Simulation summary

According to rVV10, Tl2ICl (space group Amm2, No. 38) (remark: doubtful) has a longest Tl bond length in the first coordination shell of 3.811 Å.
According to HSE06, Tl3TeBr (space group C2/m) (+1.5% biaxial strain in the (100) plane) has a longest Tl bond length in the first coordination shell of 3.996 Å and a strain perpendicular to the (100) plane of -2.130 %.
At the HSE06 level, K2TlCl3 (space group Immm, No. 71) ((100) biaxial strain, ε = +1%) shows a longest Tl bond length in the first coordination shell of 3.256 Å and a strain perpendicular to the (100) plane of -0.843 %.
According to r2SCAN, Na2LiTlI4 (space group Cmmm, No. 65) ((010) biaxial strain, ε = -1%) has a longest Tl bond length in the first coordination shell of 3.455 Å and a strain perpendicular to the (010) plane of 0.596 %.